{"compound": "CdCe2O2Se2", "space_group": "P4_2/nmc", "system": "evaluated at temperature T = 600 K", "method": "r²SCAN", "frequency at 50% cumulative lattice thermal conductivity for 100 nm grains [1/cm]": 65, "frequency at 90% cumulative lattice thermal conductivity for 100 nm grains [1/cm]": 361}